CsCl-type NiAl Σ5(210)[001] STGB decorated with O interstitials, 2.73 solute atoms/nm²
functional: r2SCAN + Landauer transport
remark: this method missed its lab check on pure metals' clean boundaries; may not be converged
solute contribution to the specific grain boundary resistance: 0.128 fΩ m²
specific resistance: 0.945 fΩ m²
average probability of electron reflection: 49.0 %
areal Landauer conductance: 0.5186 ×10¹⁵ S/m²

Cl substituting for Si at the (011) twin boundary in C54 TiSi2, 3.53 solute atoms per nm², with a the shortest axis and c the longest
functional: r2SCAN + Landauer transport
remark: this method missed its lab check on pure metals' clean boundaries
solute contribution to the specific grain boundary resistance: 1.45 fΩ m²
specific resistance: 2.27 fΩ m²
average probability of electron reflection: 58.1 %
areal Landauer conductance: 0.2561 ×10¹⁵ S/m²

C at the (10-13)[1-210] symmetric tilt grain boundary in hcp Ru, interstitial, 1.5 solute atoms per nm²
functional: PBEsol + Landauer transport
remark: the same calculation in r2SCAN missed its lab check on pure metals' clean boundaries; may not be converged
solute contribution to the specific grain boundary resistance: 0.006 fΩ m²
specific resistance: 0.326 fΩ m²
average probability of electron reflection: 36.4 %
areal Landauer conductance: 1.115 ×10¹⁵ S/m²

fcc Cu Σ9 (221)[1-10] symmetrical tilt grain boundary containing Cl, substitutional at Cu site, 2.61 solute atoms/nm²
functional: r2SCAN + Landauer transport
remark: this method missed its lab check on pure metals' clean boundaries
solute contribution to the specific grain boundary resistance: 0.377 fΩ m²
specific resistance: 0.625 fΩ m²
average probability of electron reflection: 41.6 %
areal Landauer conductance: 0.6655 ×10¹⁵ S/m²